Simulation summary

- one N2 molecule on suspended graphene containing a single-ring six-atom hole, chemisorbed: r2SCAN+rVV10 (remark: one such state, which may not be the lowest) distance of its centre of mass from the sheet's mid-plane 0.03 Å, lateral distance of its centre of mass from the defect's centre 1.33 Å, acute angle between the molecule's axis and the sheet's normal 90 degrees, Bader charge of the molecule -1.16 e, shortest distance from the molecule's N to the sheet's C 1.36 Å, N-N bond length in the molecule 1.295 Å